Calculated properties

* Pb2Cd3SnS6 in P3m1: PET-OMAD-S (machine-learned potential) polycrystalline shear modulus in the Voigt-Reuss-Hill approximation 27.00 GPa, polycrystalline Young's modulus (Hill) 71.11 GPa, elastic modulus C$_{11}$ 94.71 GPa, elastic modulus C$_{12}$ 43.99 GPa, elastic modulus C$_{13}$ 52.16 GPa, elastic modulus C$_{33}$ 97.11 GPa
* Br$_2$Ca$_2$FH in P-4m2: PET-MAD-S 1.6 (machine-learned potential) (remark: doubtful: it relaxed to a cell whose proportions differ from the given one's by over 8%) ΔH$_f$ -2.5 eV atom⁻¹